Computed values

| Crystal | Case | Theory | Remark | Result |
|---|---|---|---|---|
| surface reaction Al(Me-amd)I2(ads) → Al(Me-amd)I(ads) + I(ads) on CoAl(110) with Al/Co termination | Me-amd: N,N'-dimethylacetamidinate | harmonic transition-state theory on r²SCAN+rVV10//rev-vdW-DF2 | the same calculation in rev-vdW-DF2 missed its lab check on barriers; the slab's lower magnetic state isn't used | log10 of the reaction probability per collision from the gas (300 °C) 0.0 |
| reaction Ru(EtCp)(dmpd)* → Ru(cyclo[C(CHCH3)CHCHCHCH])(dmpd)* + H* on Ru(0001) precovered with 10.1 H per nm² | 1.59 nm² cell, dmpd: 2,4-dimethylpentadienyl | harmonic transition-state theory on rev-vdW-DF2 | this method missed its lab check on clean surfaces' barriers; the search may have missed a lower arrangement of the layer; any barrier to entering the layer is left out; may be too fast, as any rise to the separated fragments isn't counted | log10 of the reaction probability per collision from the gas (300 °C, if the layer doesn't block it) 0.0 |
| the reaction BH3* → BH2* + H* on Ir(111) precovered with 7.8 F per nm² | 1.03 nm² cell | harmonic transition-state theory on optB88-vdW//rev-vdW-DF2 | the same calculation in rev-vdW-DF2 missed its lab check on clean surfaces' barriers; any barrier to entering the layer is left out; no saddle was found on the path | log10 of the reaction probability per collision from the gas (300 °C, if the layer doesn't block it) 0.0 |
| formation of Mo(CH3NCH2)(N(CH3)2)3* and H* from Mo(N(CH3)2)4* on the (110) surface of Mo with C preadsorbed at an areal density of 9.1 nm⁻² | lateral cell area: 1.75 nm² | harmonic transition-state theory on RPBE//rev-vdW-DF2 | the layer has a lower arrangement that the search missed; the surface itself rearranges; counts from the reactant's rearranged layer; may include a further rebuilding of the surface | log10 of the reaction probability per collision from the gas (300 °C, if the layer doesn't block it) -4.1 |
| reaction Cu(hfac)2* → Cu(CF3C(O)CC(CF3)O)(hfac)* + H* on Al-terminated θ-CuAl2(001) precovered with 15.9 Al per nm² | 1.83 nm² cell, hfac: hexafluoroacetylacetonate | harmonic transition-state theory on r²SCAN+rVV10//rev-vdW-DF2 | the same calculation in rev-vdW-DF2 missed its lab check on clean surfaces' barriers; only an estimate, as no saddle converged; may be too fast, as any rise to the separated fragments isn't counted | log10 of the reaction probability per collision from the gas (300 °C) 0.0 |
| reaction Cu(hfac)(vtms)* → Cu(vtms)* + hfac* on Cu(111) | hfac: hexafluoroacetylacetonate, vtms: vinyltrimethylsilane, SiC5H12 | harmonic transition-state theory on RPBE//rev-vdW-DF2 | - | log10 of the reaction probability per collision from the gas (300 °C) -12.3 |
| the reaction BH3* → BH2* + H* on Rh(111) precovered with 4.0 Cl per nm² | 1.01 nm² cell | harmonic transition-state theory on rev-vdW-DF2 | this method missed its lab check on clean surfaces' barriers; any barrier to entering the layer is left out | log10 of the reaction probability per collision from the gas (300 °C, if the layer doesn't block it) 0.0 |
| Al(C2H5)3* dissociation to Al(C2H5)2* + C2H5* on Sc-precovered Al3Sc(111) (Al/Sc termination, 10.3 Sc adatoms nm⁻²) | lateral cell area: 1.16 nm² | harmonic transition-state theory on RPBE//rev-vdW-DF2 | the saddle has no imaginary mode on a rigid slab; the surface itself rearranges; the program warned about an electronic state; may be too fast, as any rise to the separated fragments isn't counted | log10 of the reaction probability per collision from the gas (300 °C) 0.0 |